Calculated properties

PET-OMAD-S (machine-learned potential) predicts that the (100) face of monoclinic InTe (space group C2/m, #12) (11.5 Å slab) has a surface energy of 0.42 J/m².
LDA gives WSiGe (space group Cmmm) a density of states within about 0.4 eV of the Fermi level of 0.199 states/eV per atom.
GGA-PBE gives the (11-20) face of trigonal AsGa2N (space group P3m1, #156) (5.4 Å slab) an ionization energy of 4.98 eV.
GGA-PBEsol predicts that monoclinic NbO10Ta2V (space group Pm, #6) has a formation energy of -2.62 eV per atom.
HSE03 gives the (110) surface of TiSnS4 (space group Imma) (10.0 Å film) an electron affinity of 5.15 eV.
PBE+D3(BJ) gives trigonal Cd3STe2 (space group P31m, #157) a volume of 31.4 Å³ per atom.
PBE+D3(BJ) predicts that a sheet of monoclinic InS2Se2Ta (space group Pm, #6) (1L) has a mean distance to the nearest neighbour of 2.518 Å, a height between the outermost atoms of 3.098 Å, a lattice constant a of 3.631 Å and a lattice constant b of 6.723 Å.
r²SCAN predicts that the (11-20) face of rhombohedral CdMgS2 (space group R3m, #160) (8.1 Å slab) has a surface energy of 0.55 J/m².